First-principles data

compound; system; theory; remark; result
single Cu adatom on suspended graphene with one C vacancy, biaxially stretched by 6%; -; HSE06+rVV10 on r2SCAN+rVV10 geometries; "not checked against measurements; leaving the opening costs more"; E_b for penetration through the sheet, from the landing site 0.22 eV
single palladium adatom on suspended monolayer ZrS2 (1T polytype) without defects; -; r2SCAN+rVV10; "not checked against measurements; may not be converged"; E_b for penetration through the sheet, from the landing site 2.72 eV
one gallium atom on free-standing graphene with a double vacancy whose 4 edge atoms are replaced by nitrogen; -; r2SCAN+rVV10; "not checked against measurements; the atom falls into the opening, which then holds it; leaving the opening costs more"; E_b for penetration through the sheet, from the landing site 0.00 eV
one palladium atom on free-standing monolayer 1H-TaS2 with oxygen in place of one sulfur of the upper face; -; r2SCAN+rVV10 on rev-vdW-DF2 geometries; "not checked against measurements; a trap on the path costs more to leave; noisy, as this method makes the sheet falsely magnetic"; "penetration barrier from above, relative to the landing site 2.59 eV; penetration barrier from below, relative to the landing site 2.89 eV"
Co single atom on defective free-standing 1H-WS2 monolayer with a four-atom vacancy (1 W + 3 neighbouring S) cut from the upper side; -; rev-vdW-DF2 on r2SCAN+rVV10 geometries; "not checked against measurements; leaving the opening costs more; this method shows no barrier at that structure"; "penetration barrier from above, relative to the landing site -0.02 eV; penetration barrier from below, relative to the landing site -0.02 eV"
single Ni atom on bicrystalline freestanding monolayer h-BN, 21.8° tilt boundary, 5-7 ring structure with N-N bonds; -; HSE06+rVV10 on r2SCAN+rVV10 geometries; not checked against measurements; "penetration barrier from above, relative to the landing site 2.41 eV; penetration barrier from below, relative to the landing site 2.41 eV"
one Si atom on free-standing monolayer h-BN with a single N vacancy; the relaxed defect's two sides differ, and one is called the upper; RPBE-D3(0) on r2SCAN+rVV10 geometries; "r2SCAN+rVV10 missed the one such barrier measured; only between two bound sites, not for getting free; leaving the opening costs more; partly strain, at r2SCAN+rVV10's lattice constant"; "barrier to pass through the sheet from where it lands (from above) 2.99 eV; barrier to pass through the sheet from where it lands (from below) 2.98 eV"
W/1H-MoS2 monolayer with one upper-face S monovacancy (one W atom, no substrate); -; rev-vdW-DF2 on r2SCAN+rVV10 geometries; "not checked against measurements; from below, a trap on the path costs more to leave; assumes that the spin changes freely"; "penetration barrier from above, relative to the landing site 2.95 eV; penetration barrier from below, relative to the landing site 2.51 eV"
Ti adatom on a free-standing 1T-HfS2 monolayer with a nearest-neighbour S divacancy across the layer, one vacancy in the top and one in the bottom face; -; HSE06+rVV10 on r2SCAN+rVV10 geometries; "not checked against measurements; the highest hop lies on one face, not in the crossing"; E_b for penetration through the sheet, from the landing site 1.92 eV
lone lithium adatom on suspended monolayer 1H-MoTe2 with a molybdenum monovacancy; -; r2SCAN+rVV10; "not checked against measurements; a trap on the path costs more to leave; assumes that the spin changes freely; leaving the opening costs more"; E_b for penetration through the sheet, from the landing site 0.48 eV
single indium adatom on suspended monolayer SnS2 (1T polytype) without defects; -; r2SCAN+rVV10; "not checked against measurements; may not be converged"; "E_b for penetration through the sheet, from the landing site 3.65 eV; penetration barrier through the sheet from the most stable site 3.86 eV"
single Au adatom on free-standing graphene containing a reconstructed V2(555-777) divacancy; -; RPBE on r2SCAN+rVV10 geometries; not checked against measurements; E_b for penetration through the sheet, from the landing site 5.13 eV
lone iridium (Ir) atom on free-standing monolayer h-BN with an isolated B vacancy, lattice stretched 6% in both in-plane directions; -; RPBE on r2SCAN+rVV10 geometries; "not checked against measurements; leaving the opening costs more"; E_b for penetration through the sheet, from the landing site 0.87 eV
one Na atom on free-standing monolayer 1H-MoSe2 with one Se vacancy in the upper face; -; HSE06+rVV10 on r2SCAN+rVV10 geometries; not checked against measurements; "penetration barrier from above, relative to the landing site 5.55 eV; penetration barrier from below, relative to the landing site 5.06 eV"
single potassium adatom on suspended monolayer SnS2 (1T polytype) without defects; -; HSE06+rVV10 on r2SCAN+rVV10 geometries; "not checked against measurements; may not be converged"; E_b for penetration through the sheet, from the landing site 5.17 eV
single Co atom on freestanding 1H-WSe2 monolayer with two adjacent Se vacancies in the top Se layer; -; HSE06+rVV10 on r2SCAN+rVV10 geometries; "not checked against measurements; assumes that the spin changes freely"; "penetration barrier from above, relative to the landing site 2.39 eV; penetration barrier from below, relative to the landing site 0.74 eV"